Calculated properties

According to TASK, a Si vacancy near the interface of Si2N2O on Si(001) (7.8 Å into the Si from interface 1, at a site bonded to 4 Si) (remark: one site in one model; a nearby site is lower; a lower state of another sort isn't counted; the same calculation in HSE06 missed its lab check) has an effective U for charge state +1 of 0.12 eV, an effective U for charge state 0 of 0.85 eV and an effective U for charge state -1 of 0.27 eV. At the TASK level, N on O's site near the interface of amorphous Al2O3 on amorphous InGa3Zn2O8 (6.3 Å into the amorphous InGa3Zn2O8 from interface 1, at a site bonded to 1 Ga + 2 In + 1 Zn) (remark: one site in one model; includes a wider rearrangement of the stack; not converged with the cell's size; its depth differs with its charge; the same calculation in HSE06 missed its lab check) shows an effective U for charge state +1 of -0.39 eV. At the TASK level, an In vacancy near the interface of Al2O3 on In-terminated InP(001) (1.2 Å into the InP from interface 1, the upper cation-terminated (001) face of InP against Al2O3, at a site bonded to 2 O + 2 P) (remark: one site in one model; the defect moves or rebonds away from this site; the same calculation in HSE06 missed its lab check) shows an effective U for charge state -1 of 1.02 eV. At the HSE06 level, near-interfacial H_i defect in an a-Al2O3/a-SiO2 stack (amorphous SiO2 layer, 4.7 Å away from interface 1, bonded to 1 oxygen when the charge is +1 and to 1 silicon when it is -1) (remark: one site in one model; includes a wider rearrangement of the stack; the H stays a proton, with its electrons on the stack's own atoms; not converged with the cell's size; this method missed its lab check) shows an effective U for charge state 0 of -1.14 eV. At the HISS level, Hf-site Zn near the a-HfO2/a-In3GaZn2O8 interface (1.7 Å from interface 2 in a-HfO2, coordinated by 6 O) (remark: one site in one model; involves a charge at which the stack's own anions bond to each other; the same calculation in HSE06 missed its lab check) shows an effective U for charge state 0 of 1.33 eV. At the HSE06 level, a Ga vacancy near the interface of HfO2 on GaN(0001) (6.1 Å into the GaN from interface 1, the Ga face, (0001), of GaN against HfO2, at a site bonded to 4 N) (remark: one site in one model; not converged with the cell's size; an unsure charge correction; this method missed its lab check) shows an effective U for charge state -1 of 0.14 eV and an effective U for charge state -2 of 0.12 eV. At the HISS level, Ni on Si's site near the interface of pseudomorphic Si0.75Ge0.25 on Si(001) (1.9 Å into the Si from interface 1, at a site bonded to 4 Si) (remark: one site in one model) shows an effective U for charge state +1 of 0.25 eV, an effective U for charge state 0 of 0.57 eV and an effective U for charge state -1 of 0.41 eV. At the HISS level, an O vacancy near the interface of orthorhombic HfO2(100) on amorphous SiO2 (o-HfO2, d = 0.7 Å from interface 1, 2 Hf neighbours) (remark: one site in one model; a lower state of another sort isn't counted; the same calculation in HSE06 missed its lab check) shows an effective U for charge state +1 of 0.54 eV. According to HISS, V_Al near the SiO2/Al0.25Ga0.75N interface on the polar faces of Al0.25Ga0.75N (3.9-Å depth in Al0.25Ga0.75N relative to interface 2, (000-1) (N-polar) Al0.25Ga0.75N face adjoining SiO2, bonded to 4 N atoms) (remark: one site in one model; not converged with the cell's size; the same calculation in HSE06 missed its lab check) has an effective U for charge state -1 of -0.03 eV. At the r2SCAN level, interstitial carbon near the 4H-SiC(1-100)/SiO2 interface (d = 1.1 Å into a-SiO2 (interface 1), coordination 1 C + 1 O for charge +2 and 1 O + 2 Si for charge -2) (remark: one site in one model; includes a wider rearrangement of the stack; its rebonding leaves an atom further out short of a bond; the defect moves or rebonds away from this site; its depth differs with its charge; the same calculation in HSE06 missed its lab check) shows an effective U for charge state +1 of 0.70 eV and an effective U for charge state 0 of 0.77 eV. According to HISS, interstitial H near the Si(001)/HfSiO4 interface (in amorphous HfSiO4, 0.2 Å from interface 1 (HfSiO4 on the top Si(001) surface), bonded to 1 Si for q = +1 and 1 Si for q = -1) (remark: one site in one model; its rebonding leaves an atom further out short of a bond; not converged with the cell's size; its depth differs with its charge; the same calculation in HSE06 missed its lab check) has an effective U for charge state 0 of -1.58 eV. At the HSE06 level, V_N near the SiO2/GaN interface on the polar faces of GaN (0.7 Å into GaN from interface 2, N-face GaN (000-1) / SiO2, mixed 3 Ga, 1 Si coordination) (remark: one site in one model; the defect moves or rebonds away from this site; this method missed its lab check) shows an effective U for charge state +1 of 4.07 eV and an effective U for charge state 0 of -1.52 eV. At the HSE06 level, a V_Si defect in the near-interface region of SiO2-on-Si0.75Ge0.25(001) with Si0.75Ge0.25 pseudomorphically strained to Si (z = 2.2 Å into Si0.75Ge0.25, with z = 0 at interface 1, site surrounded by 1 Ge and 3 Si nearest neighbours) (remark: one site in one model; includes a wider rearrangement of the stack; the carrier is trapped on other atoms nearby; its rebonding leaves an atom further out short of a bond; not converged with the cell's size; this method missed its lab check) shows an effective U for charge state -1 of 0.23 eV. At the HISS level, a silicon monovacancy near the interface of Si4O5N2 with the (001) face of silicon (site bonded to 1 O + 3 Si, 1.0 Å into Si from interface 1) (remark: one site in one model; its rebonding leaves an atom further out short of a bond; the same calculation in HSE06 missed its lab check) shows an effective U for charge state +1 of 0.92 eV. At the HISS level, Hf-site Zn near the a-HfO2/a-InGaZnO4 interface (0.5 Å from interface 2 in a-HfO2, coordinated by 8 O) (remark: one site in one model; includes a wider rearrangement of the stack; involves a charge at which the stack's own anions bond to each other; not converged with the cell's size; the same calculation in HSE06 missed its lab check) shows an effective U for charge state +1 of -0.54 eV and an effective U for charge state 0 of 0.82 eV. According to r2SCAN, an O vacancy near the interface of orthorhombic HfO2(100) on amorphous Al2O3 (o-HfO2, d = 5.9 Å from interface 1, 3 Hf neighbours) (remark: one site in one model; the same calculation in HSE06 missed its lab check) has an effective U for charge state 0 of 1.05 eV and an effective U for charge state -1 of -0.12 eV. According to TASK, interstitial H near the Si(111)/Si3N4 interface (0.3 Å on the Si side of interface 1, coordinated by 1 N at charge +1 and by 1 Si at charge -1) (remark: one site in one model; its depth differs with its charge; the same calculation in HSE06 missed its lab check) has an effective U for charge state 0 of -0.03 eV. According to r2SCAN, oxygen vacancy (V_O) close to the interface between amorphous ZrO2 and amorphous SiO2 (4.0 Å from interface 2 in a-ZrO2, coordinated by 3 Zr) (remark: one site in one model; a nearby site is lower; a lower state of another sort isn't counted; a lower structure may be missing; the same calculation in HSE06 missed its lab check) has an effective U for charge state +1 of 0.63 eV. According to r2SCAN, O-site N near the a-Al2O3/a-In3GaZn2O8 interface (interface 1, depth 0.1 Å into a-In3GaZn2O8, CN(Al) = 1, CN(Ga) = 1, CN(In) = 1) (remark: one site in one model; includes a wider rearrangement of the stack; not converged with the cell's size; an unsure charge correction; its depth differs with its charge; the same calculation in HSE06 missed its lab check) has an effective U for charge state +4 of 0.91 eV, an effective U for charge state +3 of 0.36 eV and an effective U for charge state +2 of -0.04 eV. According to HISS, near-interfacial O_i defect in an a-HfO2/a-InGa3Zn2O8 stack (charge-dependent bonding (+2: 1 Hf + 2 O, -2: 4 Hf), 3.1 Å within a-HfO2 from interface 1) (remark: one site in one model; the defect moves or rebonds away from this site; its depth differs with its charge; the same calculation in HSE06 missed its lab check) has an effective U for charge state +1 of 0.29 eV. At the TASK level, a Ga vacancy near the interface of Al2O3 on As-terminated In0.5Ga0.5As(001) (5.4 Å into the In0.5Ga0.5As from interface 1, the upper As-terminated (001) face of In0.5Ga0.5As against Al2O3, at a site bonded to 4 As) (remark: one site in one model; not converged with the cell's size; the same calculation in HSE06 missed its lab check) shows an effective U for charge state -2 of 0.17 eV. At the HSE06 level, interstitial H at the interface between SiO2 and Si0.5Ge0.5(001) strained to the Si lattice (within amorphous SiO2, 1.8 Å off interface 1, attached to 1 Si in charge state q = +1, to 1 Si in charge state q = -1) (remark: one site in one model; this method missed its lab check) shows an effective U for charge state 0 of 0.57 eV. At the HSE06 level, oxygen vacancy (V_O) close to the interface between amorphous La2O3 and amorphous SiO2 (3.3 Å from interface 1 in a-SiO2, coordinated by 2 Si) (remark: one site in one model; this method missed its lab check) shows an effective U for charge state +1 of -0.86 eV and an effective U for charge state 0 of 3.99 eV. According to HISS, an interface-adjacent O interstitial in the Al2SiO5/GaN(0001) heterostructure (1.3 Å into a-Al2SiO5, interface 2 = N-face (000-1) GaN in contact with Al2SiO5, 2 Al + 1 Si bonding in the +2 charge state, 3 Al bonding in the -2 charge state) (remark: one site in one model; includes a wider rearrangement of the stack; the defect moves or rebonds away from this site; its depth differs with its charge; the same calculation in HSE06 missed its lab check) has an effective U for charge state -1 of -2.27 eV. At the DD-PBE0 level, a-Ga2O3:O_i (at a site where it sits at charge 0 as a peroxide ion, one O bonded to Ga at 2.14 and 2.16 Å, the other O to Ga at 1.84 Å) (remark: a learned potential made the glass; not checked against measurements, and a related check on crystals missed; a single hole may be bound too weakly; one site in one model; a lower form of another sort isn't counted) shows a U_eff of -1.24 eV. According to TASK, interstitial H near the interface of amorphous HfO2 on monolayer WS2 (4.3 Å into the amorphous HfO2 from interface 1, bonded to 1 Hf + 1 O at charge +1, bonded to 2 Hf at charge -1) (remark: one site in one model; its depth differs with its charge; the same calculation in HSE06 missed its lab check) has an effective U for charge state 0 of -4.07 eV. At the HISS level, interstitial O in amorphous In-Zn oxide (In:Zn = 5:1) (at a site where it rests at charge 0 as a peroxide ion, with O bonded to Zn at 2.02 Å, Zn at 2.04 Å, In at 2.26 Å, and O bonded to In at 2.14 Å, In at 2.15 Å) (remark: a learned potential made the glass; not checked against measurements, and a related check on crystals missed; a single hole may be bound too weakly; one site in one model; includes a lasting rearrangement of the glass) shows a U_eff of 0.56 eV. At the HISS level, interstitial Zn near the interface of a-SiO2 on a-InGaZnO4 (interface model 2) (within amorphous SiO2, 0.7 Å off interface 1, attached to 4 O in charge state q = +2, to 4 O in charge state q = 0) (remark: one site in one model; includes a wider rearrangement of the stack; the same calculation in HSE06 missed its lab check) shows an effective U for charge state +1 of -1.46 eV. At the HSE06 level, an As vacancy near the interface of pseudomorphic Al0.25Ga0.75As on GaAs(001) (9.2 Å into the GaAs from interface 1, at a site bonded to 4 Ga) (remark: one site in one model; this method missed its lab check) shows an effective U for charge state +2 of -0.32 eV, an effective U for charge state +1 of 0.98 eV and an effective U for charge state 0 of -0.15 eV. According to DD-PBE0, self-trapped holes (a peroxide at charge +2) in amorphous InGaZnO4 of low density (5.53 g/cm³) (at most a few Å from an O site at E_VBM, starting coordination 1 × Ga (r = 1.95 Å) + 3 × Zn (r = 1.97, 2.04, 2.08 Å)) (remark: a learned potential made the glass; not checked against measurements, and a related check on crystals missed; a single hole may be bound too weakly; one site in one model; includes a lasting rearrangement of the glass; a lower form of another sort isn't counted) has a U_eff of -1.73 eV.